MoSSe (#187), neutral vacant sulfur site ($\mathrm{Vac_{S}}$), supercell size: 24 atoms, reference: pure elements | revPBE (remark: doubtful: it includes the strain energy of another functional's geometry) | energy of formation: 2.6 eV
bismuth selenochloride(010) surface (#62), 4.2 Å thick film | HSE06@PBE | calculated VBM–CBM gap: 3.2 eV
Mg4SiGe (R-3m), (11-20) surface, 9.0 Å film | HSE06 | IP: 4.0 eV
zinc(II) selenide, (10$\bar{1}$0)-oriented film, approximately 10 Å thick | HSE06 | electron affinity χ: 3.4 eV
Pb$_{3}$S$_{2}$Se (#164) | LDA | compression modulus: 62 GPa
In3PAs2 (P3m1), (11-20) surface, 4.3 Å film | PET-MAD-S 1.6 (machine-learned potential) | surface formation energy: 0.5 J m-2
ordered In$_{1.5}$Al$_{0.5}$O$_{3}$ (#146) | PBEsol | electron band mass: 0.20 m₀
α-copper indium diselenide(110) surface, 8.2 Å thick film | PBE | electron affinity χ: 4.2 eV [expt.: CuInSe2 (I-42d): electron affinity = 4.58 eV]
orthorhombic germanium monosulfide | PET-OMat-S (machine-learned potential) (remark: doubtful: it includes the strain energy of another functional's geometry) | ΔE$_{f}$: -0.3 eV/atom [expt.: formation enthalpy = -69 kJ/mol, or -0.358 eV/atom (orthorhombic)]
RuNiGe2 (P21), (001) surface, 14.2 Å film | revPBE | workfunction: 4.2 eV
YTaBr$_{7}$Cl (#1) | PBE+D3(BJ) (remark: doubtful) | electron band mass: 1.81 m₀
SrZnNF (P4/nmm), (100) surface, 5.5 Å film | PBEsol | surface formation energy: 0.8 J m-2
Cd5STe4 (R3m), (11-20) surface, 4.6 Å film | PBE | calculated E$_{g}$^dir: 1.966 eV
CoPtNi(010) surface (#44), 8.9 Å thick film | PBEsol | magnetic moment per atom: 1.0 μB/atom
Rb2PdC2 (P-3m1), (11-20) surface, 10.7 Å film | HSE06@PBE | electron affinity χ: 1.2 eV
rock salt zinc(II) oxide (#225), neutral oxygen self-interstitial ($\mathrm{O_{i}}$), oxygen-rich, 32 atoms/cell | MACE-MPA-0 (machine-learned potential) | energy of formation: 1.7 eV